DFT results

* gaseous Se(vinyl)2⁻, doublet, anion of: divinylselenium: ωB97X-D3(BJ) (remark: the ion is at best metastable) shortest Se-C distance (center to ligand) 1.881 Å, longest Se-C distance (center to ligand) 2.460 Å, C-Se-C angle 89 degrees
* gaseous SeMe(CF3), name: methyl(trifluoromethyl)selenium: ωB97X-D3(BJ) shortest Se-C distance (center to ligand) 1.939 Å, longest Se-C distance (center to ligand) 1.945 Å, C-Se-C angle 95 degrees